amorphous Al2O3 with 7.2 OH per nm², surface O atom (bonded to H and 2 Al; donating an H bond to O; 2.5 Å below the adsorbate-free surface's top heavy atom) beside the adsorbed product of the step O-H* + HfCl4 → O-HfCl3* + HCl, coverage 0.90 per nm²
functional: PBEsol ΔSCF on r²SCAN+rVV10 geometries
remark: its lab check passed, but had no case like this; one small patch, and a learned potential made the glass; the surface is metastable, as it has a lower form; the product may have lower forms
O 1s BE (vs. E_vac of the adsorbate-free surface, one-point calibration to experiment): 537.83 eV
oxygen 1s core-electron binding energy shift (ΔCEBE) from the same level in the substrate: 1.79 eV

peroxide O-O bond arising from self-trapping of holes (net charge +2) in amorphous In-Ga-Zn-O with [In]:[Ga]:[Zn] = 5:1:6, localized within a few Å of a VBM O site, initially with d(O–Zn) = 1.96, 1.98, 2.00 Å and d(O–In) = 2.15 Å
functional: r2SCAN
remark: a learned potential made the glass; not checked against measurements, and a related check on crystals missed; one site in one model; the holes would rather be in the valence band
(2+/0) CTL below the CBM: 1.25 eV
(2+/0) CTL above the VBM: -0.13 eV